DFT results

With r²SCAN+rVV10, we obtain for vacancy-compensated Y-doped ZrO2 in the antipolar Pbca structure, 6.25% Y on cation sites, 1.56% V_O on O sites (lattice-matched to the polar phase's (001) plane under +2% biaxial strain, own minimum-energy orientation, cation disorder from a single Zr30Y2O63 SQS) an effective coordination number (ECN) of Y of 6.4, an average bond distance of Y to its bonded neighbors of 2.273 Å, an effective coordination number (ECN) of Zr of 6.7, an average bond distance of Zr to its bonded neighbors of 2.159 Å, an effective coordination number (ECN) of O of 3.4 and an average bond distance of O to its bonded neighbors of 2.162 Å.